According to r2SCAN, Hg substituting for Zn in ZnBr2 [I-42d] (1 in 10) (remark: doubtful) has a ΔE_sub of 1.60 eV.

According to LDA, a Co_Ge center in Y2GeO5 [No. 15] (1 out of 4) (remark: doubtful: it includes the strain energy of another functional's geometry) has a ΔE_sub of 3.83 eV.

According to r²SCAN+SOC, a Na_K center in Mg2KRbH6 [No. 123] (1 out of 4) has a ΔE_sub of 0.49 eV.

According to MS-B86bl, a Br_S center in SnHgCu2S2Se2 [No. 5] (1 out of 8) (remark: doubtful: it includes the strain energy of another functional's geometry) has a ΔE_sub of 0.50 eV.